| formula | system | theory | remark | increase in resistance-area product over the clean boundary [fΩ m²] | ASR (area-specific resistance) [fΩ m²] | average reflection probability R [%] | areal Landauer conductance [×10¹⁵ S/m²] |
|---|---|---|---|---|---|---|---|
| H at the Σ = 9 (114)[1-10] symmetric tilt grain boundary in fcc Cu | interstitial, 0.92 solute atoms per nm² | PBEsol + Landauer transport | the same calculation in r2SCAN missed its lab check on pure metals' clean boundaries; a lower structure may exist; may not be converged | 0.015 | 0.133 | 13.1 | 0.9865 |
| cobalt incorporated on the aluminum sublattice at the Σ5 (210) symmetric tilt grain boundary about [001] in CsCl-type RuAl | 0.84 solute atoms per nm² | PBEsol + Landauer transport | the same calculation in r2SCAN missed its lab check on pure metals' clean boundaries; what a magnetic solute adds depends strongly on the functional; the functionals differ on the solute's moment; may not be converged | 0.050 | 1.75 | 70.1 | 0.4003 |